According to DFT-PBEsol, YZn3Co2 (Cmmm) has a formation energy per atom of -0.2 eV/atom.